Simulation summary

formula, space group, theory, result
LiLaLuBiO6, "P21, No. 4", HSE06 with spin-orbit coupling, calculated band gap 3.8 eV
Gd2Pd2O7, "Fd-3m, No. 227", HSE06 hybrid DFT, calculated least direct gap 2.98 eV; density 8.03 g/cm³; energy above competing phases -43 meV/atom
La3Te3S(01-12) slab, "R3c, No. 161", r²SCAN+rVV10, surface energy 0.7 J/m2
Cs2Cu4Te9, "R3, No. 146", r²SCAN+rVV10, volume 34 Å³/atom